First-principles data

orthorhombic MoFeB2 (#26), +2% biaxial strain in the (100) plane, other dimensions held | DFT-PBEsol | density of states N(E) averaged over approximately EF ± 0.2 eV: 0.648 states/eV per atom | spin polarization ratio near the Fermi energy: -40.61 % | highest spin moment of any atom: 1.479 Bohr magnetons | strain energy: 15.05 meV/atom | mean in-plane stress σ∥ (positive = tensile): 13.01 GPa
orthorhombic RhCu3 (#65), +1.5% biaxial strain in the (001) plane | DFT (LDA) | density of states N(E) averaged over approximately EF ± 0.2 eV: 0.731 states/eV per atom | average electron speed at the Fermi level: 3.837 10⁵ m/s